Crystal	Symmetry	Case	Functional	Remark	Result
BaSc<sub>2</sub>O<sub>4</sub>	I4<sub>1</sub>/amd	substitutional lead on the scandium site, on 1 of 8 sublattice sites	HSE06	doubtful	total magnetic moment per cell 0.000 μ_B; highest spin moment of any atom 0.000 μ_B
ZrAuIn	P63mc	(11-20) surface, 11.4 Å film	HISS	doubtful: it includes the strain energy of another functional's geometry	E<sub>surf</sub> 1.76 J/m2
La<sub>2</sub>Rh<sub>2</sub>Zn	-	(001) slab, around 12 Å in thickness, indices relative to the ordered structure's axes, outermost Rh exchanged for Pt	optB88-vdW	-	work function Φ 3.39 eV
La<sub>3</sub>Co<sub>2</sub>Ge<sub>4</sub>	C2/m	substitutional silicon on the germanium site (3-fold site), on 1 of 12 sublattice sites	BEEF-vdW	-	average DOS within approximately ±0.4 eV of the Fermi level 0.680 states/eV per atom
Ba<sub>2</sub>AlGa<sub>3</sub>Se<sub>8</sub>	Pm	-	PBEsol	-	bulk modulus B<sub>0</sub> 30 GPa
Ti4GaGeN2	P-6m2	Pb substituting for Ga, 1 in 4	rev-vdW-DF2	-	average DOS within approximately ±0.4 eV of the Fermi level 0.540 states/eV per atom
MgAg<sub>2</sub>Ga<sub>5</sub>	Pbam	-	PBEsol	-	average DOS within approximately ±0.4 eV of the Fermi level 0.344 states/eV per atom
CoNi	C2/m	(001) surface, 7.5 Å film	PBEsol	-	average nearest-neighbor distance ⟨d<sub>NN</sub>⟩ 2.395 Å; geometric slab thickness excluding atomic radii 5.851 Å; smallest interatomic separation 2.382 Å
Pb<sub>3</sub>Sn<sub>2</sub>STe<sub>4</sub>	R3m	-	LDA	-	average electron effective mass 0.16 mₑ
Hf<sub>2</sub>ZrNi<sub>4</sub>Si<sub>4</sub>	C2/m	neutral missing nickel atom, calculated in a cell of 33 atoms	r2SCAN	-	average DOS within approximately ±0.4 eV of the Fermi level 0.366 states/eV per atom
Nb3VGa2C2	P3m1	Ge substituting for Ga (next to 6 Ga, 3 Nb and 3 V), 1 in 8	OFR2	doubtful: it includes the strain energy of another functional's geometry	substitutional energy 0.02 eV
Cr<sub>2</sub>Ta<sub>2</sub>C<sub>3</sub> (110) surface	C2/m	8.6 Å thick film	PBEsol	-	E<sub>surf</sub> 3.55 J/m2
AgAl<sub>3</sub> (100) surface	P4/nmm	5.7 Å thick film	PBEsol	-	average DOS within approximately ±0.2 eV of the Fermi level 0.352 states/eV per atom
Ta<sub>2</sub>CrS<sub>6</sub>	C2/m	two-dimensional crystal, layer count 1	HSEsol	-	highest spin moment of any atom 2.825 μ_B
SrPdAgAs<sub>2</sub>	P4/nmm	-	r2SCAN	-	unit-cell parameter a 4.481 Å; lattice parameter c 10.48 Å; mass density 7.128 g/cc; average nearest-neighbor distance ⟨d<sub>NN</sub>⟩ 2.727 Å; smallest interatomic separation 2.501 Å
Ga<sub>6</sub>Ge<sub>5</sub>	R-3c	neutral missing germanium atom (6-fold site), in the gallium-rich limit, using a cell of 44 atoms	PET-OMAD-S (machine-learned potential)	-	energy of formation 1.20 eV
Ba<sub>2</sub>SbSnP (100) surface	P2<sub>1</sub>/m	22.1 Å thick film	N12-SX	-	theoretical smallest valence-to-conduction band gap at the same k-point 0.622 eV
ScPt2Zn	I4/mmm	neutral Sc vacancy, 32-atom cell, from the pure elements	r2SCAN	-	energy of formation 3.58 eV
InAlSb<sub>2</sub> (11-20) surface	R3m	11.2 Å thick film	PBEsol+D3	-	CBM depth below vacuum 3.99 eV
L12 PdCu3	Pm-3m	-	SG4	-	average DOS within approximately ±0.4 eV of the Fermi level 0.404 states/eV per atom
Ag<sub>2</sub>CdSiSTe<sub>3</sub>	P1	-	HSE06	-	theoretical bandgap 1.01 eV
TaCo<sub>2</sub>Al<sub>5</sub> (100) surface	I4/mmm	7.8 Å thick film	r2SCAN+rVV10	-	work function Φ 4.69 eV
PdAu (100) surface	Pmma	11.7 Å thick film	r2SCAN+SOC	doubtful: it includes the strain energy of another functional's geometry	E<sub>surf</sub> 1.22 J/m2
sodium trithiophosphate	Cmc2<sub>1</sub>	substitutional selenium on the sulfur site (5-fold site), with 16.7% selenium	HSE06	-	unit-cell parameter a 9.612 Å; cell length b 11.82 Å; lattice parameter c 5.948 Å; mean nearest-neighbor distance d<sub>NN</sub> of the dopant site 2.235 Å; per-atom volume change ΔV/V<sub>0</sub> 2.560 %
V<sub>2</sub>MoMn	Fm-3m	substitutional titanium on the vanadium site, with 6.25% titanium	r2SCAN	-	average DOS within approximately ±0.4 eV of the Fermi level 0.638 states/eV per atom
TiTa<sub>2</sub>VC<sub>3</sub>	R3m	substitutional nitrogen on the carbon site (next to 3 Ta and 3 V), on 1 of 12 sublattice sites	HSE06	-	substitutional energy -1.00 eV
Ti<sub>3</sub>AgCu<sub>4</sub>	Pmm2	neutral missing titanium atom (next to 8 Cu and 4 Ti), calculated in a cell of 32 atoms	HSE06	-	average DOS within approximately ±0.4 eV of the Fermi level 0.538 states/eV per atom
K<sub>3</sub>NaP<sub>2</sub>O<sub>6</sub>F<sub>2</sub>	P-3m1	neutral missing potassium atom (6-fold site), 28 atoms per supercell, pure elements as reference	r2SCAN	-	energy of formation 5.58 eV
SnGeBi4Te8	P2/m	sheet, 2 layers	HSEsol	-	E<sub>vac</sub> − E<sub>VBM</sub> 5.22 eV
TiMnRh<sub>2</sub> (110) surface	P4/mmm	4.3 Å thick film	PBEsol+DMFT	-	long-time d-shell moment in the paramagnet (maximum over sites) 4.007 μ_B; largest unscreened (instantaneous) d-shell local moment 4.096 μ_B
Mg<sub>2</sub>Cd<sub>3</sub>S<sub>3</sub>Se<sub>2</sub> (11-20) surface	R3m	8.3 Å thick film	PBEsol	-	theoretical smallest valence-to-conduction band gap at the same k-point 1.880 eV
YSc2Ni3	-	(110) film, about 9 Å thick, with Ti for the outermost Sc	HSE06	-	theoretical bandgap 0.00 eV